With r2SCAN+D3(BJ)-ATM, we obtain for BaInRh2 (P63/mmc, no. 194) a formation energy of -0.38 eV/atom.
With r2SCAN-L, we obtain for Lu substituting for Cr (14-fold site) in Cr (Pm-3n) (12.5% Lu) a density of states within about 0.4 eV of the Fermi level of 1.162 states/eV per atom.
Calculations on the (100) surface plane of AlFe5Mn2 (I4/mmm, no. 139) (3.9 Å slab) with DFT (r2SCAN) (remark: doubtful) yield a work function of 4.48 eV.
With PET-OMat-S (machine-learned potential), we obtain for Cd4S3SnTe2 (R3m, no. 160) a formation energy of -0.37 eV/atom.